Calculations on an O atom (neighbours Ga at 1.92 Å (which has 6 O), Ga at 2.04 Å (5 O), In at 2.12 Å (6 O), In at 2.28 Å (6 O)) in amorphous In-Ga-Zn-O (In:Ga:Zn = 1:4:1) (defect-free quenched configuration #8, spectral broadening 1 eV, measured ZnO peak used as the energy calibration standard) with r2SCAN with a full core hole (remark: not checked against measurements; a learned potential made the glass) yield an O K-edge absorption cross section at the 1st of 3 peaks of 1.24 Mb, an absolute height of the 2nd of 3 peaks in the oxygen K-edge absorption spectrum of 0.93 Mb and a σ_abs at the 3rd of 3 O K-edge peaks of 1.05 Mb. Calculations on an O atom (neighbours Zn at 1.90 Å (which has 3 O), Zn at 1.93 Å (3 O), Zn at 1.95 Å (5 O), Zn at 2.04 Å (5 O)) in amorphous Ga-Zn mixed oxide with a molar Ga-to-Zn ratio of 1:5 (defect-free quenched configuration #2, spectral broadening 1 eV, measured ZnO peak used as the energy calibration standard) with r2SCAN with a full core hole (remark: not checked against measurements; a learned potential made the glass) yield an O K-edge absorption cross section at the 1st of 4 peaks of 0.84 Mb, an absolute height of the 2nd of 4 peaks in the oxygen K-edge absorption spectrum of 0.98 Mb, a σ_abs at the 3rd of 4 O K-edge peaks of 0.55 Mb and a photoabsorption cross-section σ at O K-edge peak 4 of 4 of 0.40 Mb. Calculations on an O atom (neighbours Zn at 2.02 Å (which has 3 O), Zn at 2.05 Å (4 O), Zn at 2.08 Å (4 O), Zn at 2.11 Å (4 O), Zn at 2.17 Å (4 O); 2.75 Å from the defect) at an O vacancy (charge 0; the missing O was bonded to 4 Zn; nearest metals Zn at 1.7 Å, Zn at 1.8 Å, Zn at 1.9 Å, Zn at 2.1 Å and Zn at 3.2 Å) in amorphous In-Zn mixed oxide with a molar In-to-Zn ratio of 1:5 (broadened by 1 eV, energy scale aligned to the experimental peak of ZnO) with r2SCAN with a full core hole (remark: not checked against measurements; a learned potential made the glass; it may ionize in a larger cell) yield an O K-edge absorption cross section at the 1st of 2 peaks of 1.25 Mb and an absolute height of the 2nd of 2 peaks in the oxygen K-edge absorption spectrum of 0.41 Mb. Calculations on an O atom (neighbours Ga at 1.80 Å (which has 4 O), Zn at 1.88 Å (4 O), Zn at 1.93 Å (5 O)) in amorphous Ga-Zn mixed oxide with a molar Ga-to-Zn ratio of 1:2 (defect-free quenched configuration #2, spectral broadening 1 eV, measured ZnO peak used as the energy calibration standard) with r2SCAN with a full core hole (remark: not checked against measurements; a learned potential made the glass) yield an O K-edge absorption cross section at the 1st of 4 peaks of 0.94 Mb, an absolute height of the 2nd of 4 peaks in the oxygen K-edge absorption spectrum of 1.12 Mb, a σ_abs at the 3rd of 4 O K-edge peaks of 0.70 Mb and a photoabsorption cross-section σ at O K-edge peak 4 of 4 of 0.48 Mb. Calculations on an O atom (neighbours Ga at 1.88 Å (which has 5 O), Zn at 2.02 Å (5 O), In at 2.21 Å (6 O), In at 2.38 Å (4 O); 3.44 Å from the defect) at an O vacancy (charge 0; the missing O was bonded to 1 In, 1 Ga and 2 Zn; nearest metals Zn at 1.7 Å, In at 1.7 Å, Ga at 2.0 Å, Zn at 2.4 Å and Zn at 3.5 Å) in amorphous In-Ga-Zn-O (In:Ga:Zn = 2:1:3) (broadened by 1 eV, energy scale aligned to the experimental peak of ZnO) with r2SCAN with half a core hole (remark: not checked against measurements; a learned potential made the glass; it may ionize in a larger cell; includes a lasting rearrangement of the glass) yield an O K-edge absorption cross section at the 1st of 3 peaks of 1.14 Mb, an absolute height of the 2nd of 3 peaks in the oxygen K-edge absorption spectrum of 1.16 Mb and a σ_abs at the 3rd of 3 O K-edge peaks of 0.43 Mb. Calculations on an O atom (neighbours Ga at 1.82 Å (which has 4 O), Zn at 1.91 Å (4 O), Ga at 1.92 Å (5 O)) in amorphous Ga-Zn mixed oxide with a molar Ga-to-Zn ratio of 5:1 (defect-free quenched configuration #4, spectral broadening 1 eV, measured ZnO peak used as the energy calibration standard) with r2SCAN with half a core hole (remark: not checked against measurements; a learned potential made the glass) yield an O K-edge absorption cross section at the 1st of 5 peaks of 0.99 Mb, an absolute height of the 2nd of 5 peaks in the oxygen K-edge absorption spectrum of 1.05 Mb, a σ_abs at the 3rd of 5 O K-edge peaks of 0.96 Mb, a photoabsorption cross-section σ at O K-edge peak 4 of 5 of 0.89 Mb and a photoabsorption cross-section σ at O K-edge peak 5 of 5 of 0.55 Mb. With LAK with a full core hole on r2SCAN geometries, we obtain for an O atom (neighbours In at 2.18 Å (which has 6 O), In at 2.23 Å (5 O), In at 2.28 Å (6 O), In at 2.29 Å (6 O)) in amorphous In-Zn oxide (In:Zn = 5:1) (defect-free, quenched sample 5, 1 eV broadening, energy scale calibrated to ZnO's measured peak) (remark: not checked against measurements; a learned potential made the glass) an O K-edge absorption cross section at the 1st of 3 peaks of 1.06 Mb, an absolute height of the 2nd of 3 peaks in the oxygen K-edge absorption spectrum of 0.68 Mb and a σ_abs at the 3rd of 3 O K-edge peaks of 0.37 Mb. With r2SCAN with a full core hole, we obtain for an O atom (neighbours Zn at 1.98 Å (which has 4 O), Zn at 1.99 Å (4 O), Zn at 2.00 Å (4 O), In at 2.08 Å (5 O); 2.38 Å from the defect) at an O vacancy (charge +2; the missing O was bonded to 2 In and 2 Zn; nearest metals In at 2.4 Å, Zn at 2.5 Å, Zn at 2.7 Å, In at 2.8 Å and Zn at 2.9 Å) in amorphous In-Zn mixed oxide with a molar In-to-Zn ratio of 1:2 (broadened by 1 eV, energy scale aligned to the experimental peak of ZnO) (remark: not checked against measurements; a learned potential made the glass; includes a lasting rearrangement of the glass) an O K-edge absorption cross section at the 1st of 5 peaks of 0.83 Mb, an absolute height of the 2nd of 5 peaks in the oxygen K-edge absorption spectrum of 0.80 Mb, a σ_abs at the 3rd of 5 O K-edge peaks of 0.76 Mb, a photoabsorption cross-section σ at O K-edge peak 4 of 5 of 0.43 Mb and a photoabsorption cross-section σ at O K-edge peak 5 of 5 of 0.51 Mb. Calculations on an O atom (of a hydroxyl; neighbours Ga at 1.89 Å (which has 4 O), Ga at 2.14 Å (5 O); H at 0.979 Å; 0.98 Å from the defect) at interstitial H (charge +1; as a hydroxyl; nearest metals Ga at 2.3 Å, Ga at 2.6 Å, Ga at 2.7 Å, Ga at 3.1 Å and Ga at 3.3 Å) in amorphous Ga-Zn mixed oxide with a molar Ga-to-Zn ratio of 2:1 (broadened by 1 eV, energy scale aligned to the experimental peak of ZnO) with r2SCAN with a full core hole (remark: not checked against measurements; a learned potential made the glass; includes a lasting rearrangement of the glass) yield a height of the only peak in the O K-edge absorption cross-section of 1.63 Mb. Calculations on the mean spectrum of 64 random O atoms in amorphous InGaZnO4 of low density (5.53 g/cm³) (defect-free, 1 eV broadening, energy scale calibrated to ZnO's measured peak) with r2SCAN with a full core hole (remark: not checked against measurements; a learned potential made the glass) yield a height of the only peak in the O K-edge absorption cross-section of 0.94 Mb. Calculations on an O atom (of a hydroxyl; neighbours Zn at 2.01 Å (which has 4 O), Zn at 2.08 Å (4 O), Zn at 2.14 Å (5 O); H at 0.974 Å; 0.97 Å from the defect) at interstitial H (charge +1; as a hydroxyl; nearest metals Zn at 2.5 Å, Zn at 2.5 Å, Zn at 2.5 Å, Zn at 2.6 Å and Zn at 2.8 Å) in amorphous In-Ga-Zn oxide (In:Ga:Zn = 5:1:6) (1 eV broadening, energy scale calibrated to ZnO's measured peak) with LAK with a full core hole on r2SCAN geometries (remark: not checked against measurements; a learned potential made the glass; includes a lasting rearrangement of the glass) yield a height of the only peak in the O K-edge absorption cross-section of 1.66 Mb. With r2SCAN with half a core hole, we obtain for an O atom (neighbours Ga at 1.83 Å (which has 4 O), Zn at 1.94 Å (4 O), In at 2.11 Å (5 O); 3.02 Å from the defect) at an O vacancy (charge +2; the missing O was bonded to 1 In, 2 Ga and 1 Zn; nearest metals Ga at 2.1 Å, Ga at 2.3 Å, In at 2.7 Å, Ga at 3.0 Å and Zn at 3.0 Å) in amorphous In-Ga-Zn-O (In:Ga:Zn = 2:1:1) (broadened by 1 eV, energy scale aligned to the experimental peak of ZnO) (remark: not checked against measurements; a learned potential made the glass; includes a lasting rearrangement of the glass) an O K-edge absorption cross section at the 1st of 4 peaks of 0.91 Mb, an absolute height of the 2nd of 4 peaks in the oxygen K-edge absorption spectrum of 0.87 Mb, a σ_abs at the 3rd of 4 O K-edge peaks of 1.16 Mb and a photoabsorption cross-section σ at O K-edge peak 4 of 4 of 0.43 Mb. With r2SCAN with half a core hole, we obtain for an O atom (neighbours Ga at 1.83 Å (which has 4 O), Ga at 1.87 Å (5 O), In at 2.16 Å (6 O)) in amorphous In-Ga mixed oxide with a molar In-to-Ga ratio of 1:2 (defect-free quenched configuration #5, spectral broadening 1 eV, measured ZnO peak used as the energy calibration standard) (remark: not checked against measurements; a learned potential made the glass) an O K-edge absorption cross section at the 1st of 3 peaks of 1.12 Mb, an absolute height of the 2nd of 3 peaks in the oxygen K-edge absorption spectrum of 1.13 Mb and a σ_abs at the 3rd of 3 O K-edge peaks of 0.89 Mb. Calculations on an O atom (neighbours Ga at 1.99 Å (which has 5 O), In at 2.15 Å (5 O), In at 2.18 Å (6 O), In at 2.45 Å (5 O); 2.8 Å from the defect) at an O vacancy (charge +2; the missing O was bonded to 3 In; nearest metals In at 2.7 Å, In at 2.7 Å, Ga at 2.8 Å, In at 2.9 Å and In at 3.2 Å) in amorphous In-Ga mixed oxide with a molar In-to-Ga ratio of 1:1 (broadened by 1 eV, energy scale aligned to the experimental peak of ZnO) with r2SCAN with half a core hole (remark: not checked against measurements; a learned potential made the glass) yield an O K-edge absorption cross section at the 1st of 3 peaks of 1.11 Mb, an absolute height of the 2nd of 3 peaks in the oxygen K-edge absorption spectrum of 0.71 Mb and a σ_abs at the 3rd of 3 O K-edge peaks of 0.70 Mb. With r2SCAN with half a core hole, we obtain for an O atom (neighbours Ga at 1.80 Å (which has 4 O), Ga at 1.91 Å (6 O), Ga at 1.94 Å (6 O)) in amorphous In-Ga oxide (In:Ga = 1:5) (defect-free, quenched sample 2, 1 eV broadening, energy scale calibrated to ZnO's measured peak) (remark: not checked against measurements; a learned potential made the glass) an O K-edge absorption cross section at the 1st of 2 peaks of 0.88 Mb and an absolute height of the 2nd of 2 peaks in the oxygen K-edge absorption spectrum of 1.54 Mb. Calculations on an O atom (neighbours Zn at 1.93 Å (which has 5 O), Ga at 1.94 Å (3 O), Zn at 2.10 Å (4 O), Zn at 2.10 Å (4 O); 3.27 Å from the defect) at an O vacancy (charge 0; the missing O was bonded to 2 Ga and 2 Zn; nearest metals Zn at 1.5 Å, Ga at 1.5 Å, Zn at 2.3 Å, Ga at 2.3 Å and Ga at 3.5 Å) in amorphous In-Ga-Zn oxide (In:Ga:Zn = 1:3:2) (1 eV broadening, energy scale calibrated to ZnO's measured peak) with r2SCAN with a full core hole (remark: not checked against measurements; a learned potential made the glass) yield an O K-edge absorption cross section at the 1st of 2 peaks of 1.12 Mb and an absolute height of the 2nd of 2 peaks in the oxygen K-edge absorption spectrum of 0.54 Mb. With r2SCAN with half a core hole, we obtain for an O atom (neighbours Ga at 1.85 Å (which has 4 O), Ga at 1.94 Å (5 O), In at 2.20 Å (6 O)) in amorphous In-Ga-Zn-O (In:Ga:Zn = 1:2:1) (defect-free quenched configuration #6, spectral broadening 1 eV, measured ZnO peak used as the energy calibration standard) (remark: not checked against measurements; a learned potential made the glass) an O K-edge absorption cross section at the 1st of 3 peaks of 1.22 Mb, an absolute height of the 2nd of 3 peaks in the oxygen K-edge absorption spectrum of 0.84 Mb and a σ_abs at the 3rd of 3 O K-edge peaks of 0.78 Mb. With r2SCAN with a full core hole, we obtain for an O atom (neighbours Zn at 2.09 Å (which has 4 O), In at 2.22 Å (5 O), In at 2.23 Å (5 O), In at 2.34 Å (7 O)) in amorphous In-Ga-Zn-O (In:Ga:Zn = 2:1:2) (defect-free quenched configuration #5, spectral broadening 1 eV, measured ZnO peak used as the energy calibration standard) (remark: not checked against measurements; a learned potential made the glass) an O K-edge absorption cross section at the 1st of 3 peaks of 1.28 Mb, an absolute height of the 2nd of 3 peaks in the oxygen K-edge absorption spectrum of 0.67 Mb and a σ_abs at the 3rd of 3 O K-edge peaks of 0.57 Mb. With r2SCAN with half a core hole, we obtain for an O atom (neighbours Ga at 1.91 Å (which has 5 O), Zn at 1.98 Å (4 O), Zn at 2.00 Å (5 O), Zn at 2.02 Å (4 O)) in amorphous Ga-Zn mixed oxide with a molar Ga-to-Zn ratio of 1:1 (defect-free quenched configuration #8, spectral broadening 1 eV, measured ZnO peak used as the energy calibration standard) (remark: not checked against measurements; a learned potential made the glass) an O K-edge absorption cross section at the 1st of 2 peaks of 1.09 Mb and an absolute height of the 2nd of 2 peaks in the oxygen K-edge absorption spectrum of 0.79 Mb. Calculations on an O atom (neighbours Zn at 2.04 Å (which has 4 O), Ga at 2.07 Å (5 O), In at 2.17 Å (5 O), In at 2.24 Å (6 O)) in amorphous In-Ga-Zn-O (In:Ga:Zn = 1:3:6) (defect-free quenched configuration #6, spectral broadening 1 eV, measured ZnO peak used as the energy calibration standard) with r2SCAN with half a core hole (remark: not checked against measurements; a learned potential made the glass) yield an O K-edge absorption cross section at the 1st of 2 peaks of 1.31 Mb and an absolute height of the 2nd of 2 peaks in the oxygen K-edge absorption spectrum of 0.50 Mb. With r2SCAN with half a core hole, we obtain for an O atom (neighbours Zn at 1.90 Å (which has 4 O), Zn at 1.93 Å (4 O), In at 2.14 Å (5 O)) in amorphous In-Ga-Zn-O (In:Ga:Zn = 1:1:2) (defect-free quenched configuration #5, spectral broadening 1 eV, measured ZnO peak used as the energy calibration standard) (remark: not checked against measurements; a learned potential made the glass) an O K-edge absorption cross section at the 1st of 2 peaks of 0.78 Mb and an absolute height of the 2nd of 2 peaks in the oxygen K-edge absorption spectrum of 1.19 Mb. With r2SCAN with a full core hole, we obtain for an O atom (of a hydroxyl; neighbours Ga at 1.90 Å (which has 5 O), Ga at 2.10 Å (6 O); H at 0.973 Å; 0.97 Å from the defect) at interstitial H (charge +1; as a hydroxyl; nearest metals Ga at 2.3 Å, Ga at 2.6 Å, Ga at 2.7 Å, Ga at 2.7 Å and Ga at 2.9 Å) in amorphous Ga2O3 (1 eV broadening, energy scale calibrated to ZnO's measured peak) (remark: not checked against measurements; a learned potential made the glass) an O K-edge absorption cross section at the 1st of 2 peaks of 1.83 Mb and an absolute height of the 2nd of 2 peaks in the oxygen K-edge absorption spectrum of 1.11 Mb. Calculations on an O atom (neighbours Ga at 1.84 Å (which has 4 O), In at 2.11 Å (5 O), In at 2.22 Å (5 O)) in amorphous In-Ga-Zn-O (In:Ga:Zn = 2:2:1) (defect-free quenched configuration #6, spectral broadening 1 eV, measured ZnO peak used as the energy calibration standard) with LAK with a full core hole on r2SCAN geometries (remark: not checked against measurements; a learned potential made the glass) yield an O K-edge absorption cross section at the 1st of 3 peaks of 1.12 Mb, an absolute height of the 2nd of 3 peaks in the oxygen K-edge absorption spectrum of 0.87 Mb and a σ_abs at the 3rd of 3 O K-edge peaks of 0.39 Mb. Calculations on an O atom (neighbours Zn at 2.03 Å (which has 4 O), In at 2.17 Å (5 O), In at 2.18 Å (5 O), In at 2.31 Å (5 O)) in amorphous In-Zn oxide (In:Zn = 2:1) (defect-free, quenched sample 4, 1 eV broadening, energy scale calibrated to ZnO's measured peak) with r2SCAN with half a core hole (remark: not checked against measurements; a learned potential made the glass) yield an O K-edge absorption cross section at the 1st of 2 peaks of 1.23 Mb and an absolute height of the 2nd of 2 peaks in the oxygen K-edge absorption spectrum of 1.02 Mb.